r2SCAN meta-GGA run on tetragonal CaMg2Si2 (I4/mmm, #139) finished: main component Vzz of the EFG tensor at Ca = 0.40 ×10²¹ V/m², Ca quadrupolar asymmetry parameter ηQ = 0.00, modulus of the calcium nuclear quadrupole coupling e²Qq/h = 0.396 MHz, highest ν_NQR(Ca) = 0.085 MHz, main component Vzz of the EFG tensor at Mg = -0.40 ×10²¹ V/m², Mg quadrupolar asymmetry parameter ηQ = 0.00
r²SCAN+rVV10 run on monoclinic Tl3Pb2CeTe6 (C2/m, #12) finished: DOS(EF) (with SOC) = 0.63 per eV per atom
r²SCAN+rVV10 run on monoclinic La5Se6 (C2/m, #12) finished: ε2^inter(0.5 eV) = 7.2, ε2^inter(0.75 eV) = 13, ε2^inter(1 eV) = 4.1, ε2^inter(1.25 eV) = 1.9, ε2^inter(1.5 eV) = 1.3, ε2^inter(2 eV) = 1.7
r2SCAN meta-GGA run on Rb3TlTe2O8 (P-3m1) finished: mean Bader charge on rubidium atoms = 0.89 e, mean Bader charge on thallium atoms = 0.88 e, mean Bader charge on tellurium atoms = 3.09 e, mean Bader charge on oxygen atoms = -1.22 e
r2SCAN meta-GGA run on triclinic FeRhSb4 (P-1, #2) finished: mean Bader charge on iron atoms = 0.10 e, mean Bader charge on rhodium atoms = -0.56 e, mean Bader charge on antimony atoms = 0.12 e
r²SCAN+rVV10 run on monoclinic K2SrNpS4 (P2/m, #10) finished: effective density of states in the valence band at room temperature = 1e+20 per cm³, VB1–VB2 splitting in the spin channel of the VBM = 0.15 eV, ΔE to VB top of opposite spin = 0.62 eV
r2SCAN meta-GGA run on CeAuAl (Pnma) finished: relative change in magnetic moment per unit volumetric strain, (dM/M)/(dV/V) = 0.86, hydrostatic bulk modulus = 76.5 GPa
r2SCAN meta-GGA run on triclinic Ni2Rh3Ir2 (P-1, #2) finished: DOS(EF) (with SOC) = 1.25 per eV per atom, E_coh (SOC) = 5.38 eV atom⁻¹